Calculated properties

Formula, Space group, System, Functional, Remark, Isotropic hyperfine coupling constant of ¹⁷⁷Hf [MHz], ¹⁷⁷Hf anisotropic hyperfine parameter b (A∥ = a + 2b) [MHz]
monoclinic HfO2, P21/c, "Mg on Hf's site next to W on Hf's site, charge -2, spin 1, about C1 symmetry, nucleus: Hf with 7 O at 2.04 to 2.24 Å, 3.42 Å from the atom with the most spin", r2SCAN on HSE06 geometries, hardly checked against measurements for such a metal; the isotropic part lacks core polarization, 5.19, 0.15